Computed values

Crystal & Method & Remark & Minimum energy thermochemically required for the reaction at 0 K [eV] \\
\hline
gas-phase dissociative ionization e⁻ + Se(NMe2) → Se + NMe2⁺ (rearranged) + 2 e⁻ & CCSD(T)//ωB97X-D3(BJ) & not checked against measurements & 8.18 \\